1. InP (indium phosphide), selenium-on-phosphorus substitution, with the pure elements as reservoirs: r2SCAN+rVV10 with HSE06 band edges (remark: not checked against measurements) formation energy with the Fermi level at midgap -0.69 eV, stable charge state q at midgap EF 1 e
2. the aqueous conversion of [Cu(HSO4)(H2O)3] (distorted seesaw, singlet, ligand bound by 1 sulfuryl O, protonated at sulfuryl O) to [Cu(HSO4)(H2O)] (linear, singlet, ligand bound by 1 sulfuryl O, protonated at sulfuryl O), balanced by liquid water; ligand, in any protonation state: sulfate: LC-ωPBE-D3(BJ)/SMD//B3LYP-D4 with no outer waters (remark: not checked against measurements) standard Gibbs energy difference (products − reactants) at 25 °C -1.8 kJ/mol
3. monoclinic HfO2 (space group P2_1/c, monoclinic), nitrogen–nitrogen complex (N_i–N_i), charge +1, spin 1/2, about C1 symmetry, nucleus: Hf with 7 O at 2.04 to 2.52 Å and 2 N at 2.12 to 2.64 Å, 2.12 Å from the atom with the most spin: DD-PBE0 on HSE06 geometries (remark: this charge is never the stable one; the isotropic part lacks core polarization) A_iso(¹⁷⁷Hf) 40.5 MHz, axial part (A∥ − A_iso)/2 of the ¹⁷⁷Hf hyperfine tensor 3.52 MHz
4. intermediate of the gas-phase ligand exchange TiCpCl3 + BH3 → TiHCpCl2 + BH2Cl, singlet, with both the old and the new bonds: ωB97X-D3(BJ) length of the Ti–Cl bond that is cleaved in the reaction 2.40 Å, MBO of the Ti–Cl bond that breaks in the reaction 0.66, length of the B–H bond that is cleaved in the reaction 1.26 Å, MBO of the B–H bond that breaks in the reaction 0.58, Ti–H distance (bond formed in the reaction) 1.87 Å, MBO of the Ti–H bond that forms in the reaction 0.36
5. low-density a-InGaZnO4 containing one V_O, ρ = 5.53 g cm⁻³, Fermi level at the conduction band minimum, against ½O2: HISS (remark: a learned potential made the glass; not checked against measurements) spread (σ) between samples of the formation energy at the lowest-energy site, charge state +2 0.15 eV, spread (σ) between samples of the formation energy at the lowest-energy site, charge state 0 0.18 eV
6. diamond cubic Si (space group Fd-3m), Se on Si's site, charge +1, 1 unpaired electron, no free-carrier scattering, 1e20 defects/cm³: r2SCAN + T-matrix and Boltzmann transport (remark: this method missed its lab check on dopants that give free carriers; leaves out scattering by the defect's spin or reorientation) average phonon-defect scattering rate at 1 THz due to force-constant changes only 0.23 ns⁻¹, average phonon-defect scattering rate at 1.5 THz due to force-constant changes only 1.4 ns⁻¹, average phonon-defect scattering rate at 2 THz due to force-constant changes only 5.5 ns⁻¹, average phonon-defect scattering rate at 3 THz due to force-constant changes only 82 ns⁻¹, average phonon-defect scattering rate at 4 THz due to force-constant changes only 110 ns⁻¹, average phonon-defect scattering rate at 6 THz due to force-constant changes only 64 ns⁻¹
7. non-crystalline Si3N4 with areal densities of 4.3 F and 4.3 NH per square nanometre, reaction Ru(tmm)(CO)3 → Ru(tmm)(CO)2* + CO (Ru(tmm)(CO)3 = tricarbonyl(trimethylenemethane)ruthenium), 1.16 nm² cell, gas at 10 Pa: transition-state theory on rev-vdW-DF2//r2SCAN+rVV10 (remark: this method missed its lab check on sticking probabilities; its edge-sharing tetrahedra may be unusually reactive; one patch of a glass that a learned potential made; the slab has a lower form; with estimated vibrations) Arrhenius Ea of the reaction from the adsorbed state at 250 °C 1.88 eV, log10 of the rate constant from the adsorbed state in s⁻¹ at 250 °C -4.8, log10(k_rev/s⁻¹) at 250 °C 7.9, log10 of the reaction probability at 250 °C -17.3
8. Ru(0001) fully covered with fcc-site H, N atom (bonded to H, 2 C and Hf) of intact adsorbed Hf(NMe2)4, coverage 0.99 per nm²: r2SCAN ΔSCF on r2SCAN+rVV10 geometries (remark: its lab check passed, but had no case like this; partly dissociated, with a bond stretched by over 18%; a bond of the surface opens) N 1s BE (vs. EF, one-point calibration to experiment) 399.27 eV
9. Ru substituting for Al at the Σ5 (210)[001] symmetric tilt grain boundary in L12 Al3Sc, substituting for Al 2.9 Å from the boundary plane, one solute atom per 1.12 nm²: r2SCAN (remark: not checked against measurements) segregation energy relative to a substitutional site in bulk Al3Sc (negative = favorable segregation) -0.40 eV
10. Rh_6 on clean RuO2(110), lowest heaped or upright form: PBEsol (remark: the slab's magnetism may be an artefact) d_min(Rh-Rh) in the cluster 2.39 Å, nearest-neighbor distance to a surface O atom 1.97 Å, overall charge state of the cluster from Bader charge analysis 1.72 e, cluster-projected net spin moment, Hirshfeld scheme 0.0 Bohr magnetons, cluster–support adhesion energy, E_adh (gas-phase cluster fixed in the adsorbed geometry as reference, positive for binding) 11.38 eV
11. vapor-phase SiF2 insertion into a bond of Zn(CH3)2 producing Zn(SiF2CH3)(CH3): ωB97X-D3(BJ) product Zn-C distance for the bond that was broken 3.66 Å, residual Zn···C Mayer bond order in the product after cleavage of that bond 0.00, interatomic distance R(Zn-Si) of the newly created bond in the product 2.37 Å, MBO(Zn–Si) for the new bond in the product 0.89, interatomic distance R(Si-C) of the newly created bond in the product 1.86 Å, MBO(Si–C) for the new bond in the product 1.12
12. wurtzite-type AlN with lithium substituted on 2.08% and titanium on 4.17% of the cation sites, stress-free, one quasi-random Al45Ti2LiN48 cell: PBEsol (remark: not checked against measurements) lattice parameter a 3.126 Å, unit-cell dimension along the c axis 4.978 Å